Q: What does r²SCAN molecular dynamics give for the recoil ejection of Ru from the surface of clean Ru(101̄0) (outward kick perpendicular to the surface on the Ru atom (10 Ru-Ru surface bonds, 0.68 Å below the top atom), 0.92 nm² supercell at 0 K, one trajectory after 8.884 eV recoil)?
A: The Ru rise (t = 109.38 fs) is 3.51 Å, the Ru rise (t = 139.52 fs) is 4.04 Å, the Ru rise (t = 175.38 fs) is 4.52 Å and the Ru rise (t = 223.38 fs) is 5.03 Å.